Crystal	Space group	Case	Method	Remark	Result
Rb₂LiNiF₆	Fm3̄m	↑↓↑↓ spin stacking of (111) planes	HSE06 hybrid DFT	-	net magnetic moment 0.00 μB per atom
NbMnAl	P63/mmc	no spin	RPA@PBEsol	doubtful: it includes the strain energy of another functional's geometry	energy relative to the ferromagnetic start 375.5 meV per Mn atom